Calculated properties

MoSSe, sheet, +3% biaxial strain in its plane / SCAN / energy difference ΔE with respect to the unstrained lattice 25.35 meV atom⁻¹ / mean in-plane 2D stress (positive = tensile) 4.263 N/m
MoSi3C4 [Cm], -2% uniaxial strain along [001] / GGA-PBE / energy difference ΔE with respect to the unstrained lattice 4.579 meV atom⁻¹ / σ_uniaxial (tensile > 0) -6.539 GPa
wurtzite BP [P63mc], -1% biaxial strain parallel to (0001) / PET-OMat-S+D3(BJ) (machine-learned potential) / energy difference ΔE with respect to the unstrained lattice 3.354 meV atom⁻¹ / mean in-plane normal stress in the tension-positive convention -4.783 GPa
15R-SZn [R3m], [1-100]–[0001] shear strain: +2.25% / PET-OMat-S (machine-learned potential) / energy difference ΔE with respect to the unstrained lattice 0.985 meV atom⁻¹ / τ 0.685 GPa
Sn5Ge11 [Pm], +0.8% biaxial strain in the (001) plane / GFN1-xTB (tight binding) / energy difference ΔE with respect to the unstrained lattice 1.068 meV atom⁻¹ / mean in-plane normal stress in the tension-positive convention 0.753 GPa
KTi2CP [P4mm], -1.5% biaxial strain in the (110) plane / GGA-PBEsol / energy difference ΔE with respect to the unstrained lattice 3.604 meV atom⁻¹ / mean in-plane normal stress in the tension-positive convention -1.829 GPa
AuCaLaSi3 [Amm2], -2.25% biaxial strain parallel to (001) / LDA (remark: doubtful) / energy difference ΔE with respect to the unstrained lattice 9.842 meV atom⁻¹
GeO4Ti [Cmmm], (001) in-plane biaxial strain of +1.6%, no out-of-plane cell relaxation / PET-OMat-S+D3(BJ) (machine-learned potential) / energy difference ΔE with respect to the unstrained lattice 6.780 meV atom⁻¹ / mean in-plane normal stress in the tension-positive convention 6.431 GPa
SSe6TeW4 [Cm], -1.5% biaxial strain parallel to (100) / GFN1-xTB (tight binding) / energy difference ΔE with respect to the unstrained lattice 5.247 meV atom⁻¹ / mean in-plane normal stress in the tension-positive convention -3.111 GPa
ordered Ge1.5Si1.5N4 [C2], +2.4% biaxial strain parallel to (010) / GGA-PBE / energy difference ΔE with respect to the unstrained lattice 11.77 meV atom⁻¹ / mean in-plane normal stress in the tension-positive convention 7.484 GPa
InGaSSe [P3m1], +3.6% biaxial strain in the (0001) plane / PBE+D3(BJ) / energy difference ΔE with respect to the unstrained lattice 17.86 meV atom⁻¹ / mean in-plane normal stress in the tension-positive convention 2.947 GPa
GaSc3O6 [R3], -1% biaxial strain in the (0001) plane / r²SCAN / energy difference ΔE with respect to the unstrained lattice 2.943 meV atom⁻¹ / mean in-plane normal stress in the tension-positive convention -3.971 GPa
TaSi5C6 [P3m1], +3% biaxial strain in the (0001) plane, other dimensions held / PET-OMat-S (machine-learned potential) / energy difference ΔE with respect to the unstrained lattice 30.25 meV atom⁻¹ / mean in-plane normal stress in the tension-positive convention 13.47 GPa
Fe4Ru [Fmmm], [001]–[100] shear strain: +5.4% / MACE-MPA-0 (machine-learned potential) / energy difference ΔE with respect to the unstrained lattice 15.39 meV atom⁻¹ / τ 7.290 GPa
O4TiV [P-421m], (100) in-plane biaxial strain of +3%, no out-of-plane cell relaxation / GGA-PBEsol (remark: doubtful) / energy difference ΔE with respect to the unstrained lattice 26.42 meV atom⁻¹
Ba4O12SnZr3 [P4/mmm], +2% biaxial strain parallel to (001) / GGA-PBE / energy difference ΔE with respect to the unstrained lattice 10.56 meV atom⁻¹ / mean in-plane normal stress in the tension-positive convention 5.692 GPa